Simulation summary

Q: What does r2SCAN give for strontium oxide(10-10) (No. 194) (remark: on (10−10), C next to Sr, H to O)?
A: The CH4 dissociated-state energy with the fragments next to each other (r2SCAN meta-GGA) is 0.03 eV.

Task: estimate the r2SCAN result for Zr4Ni5Sn4 (No. 215) (remark: the magnetic order is undecided).
Answer: largest local moment 0.16 μB, net magnetization 0.01 T, abs((N_↑ − N_↓)/(N_↑ + N_↓)) at E_F 62 % and energy change from FM to the most stable non-FM ordering 4 meV per magnetic atom

Task: estimate the r2SCAN+rVV10 result for SrTe2 (No. 140).
Answer: formation energy from the elements -1.35 eV/atom

Q: What does r2SCAN give for Ag2Hg2SiSe3S2 (C2)?
A: The computed energy gap is 0.67 eV.

Q: What does r2SCAN+rVV10 give for CrNbSe5 (P21/m) (remark: the magnetic order is undecided)?
A: The net magnetic moment μ is 0.41 μB per atom.

Q: What does r2SCAN+rVV10 give for Ruddlesden-Popper Ba2SnO4 (I4/mmm)?
A: The modulus of rigidity is 57 GPa and the modulus of elasticity is 147 GPa.

Q: What does HSE06 give for Bi3TaO7 (C2221)?
A: The net magnetic moment μ is 0.00 μB per atom.

Task: estimate the r2SCAN result for the (131) surface of Fe2GeB2 (Cmmm).
Answer: surface energy 0.92 J/m²

Q: What does r2SCAN give for the (100) surface of Zn2TaN3 (Cmc21)?
A: The valence band maximum below the vacuum level is 5.75 eV.

Q: What does r2SCAN give for Cu3Au-type Pt3Cd(221)?
A: The surface energy is 1.51 J/m².

Task: estimate the r2SCAN result for W3MoN6 (P21).
Answer: formation energy from the elements -0.44 eV/atom

Q: What does HSE06 give for BiScO4 (No. 13)?
A: The computed energy gap is 2.79 eV.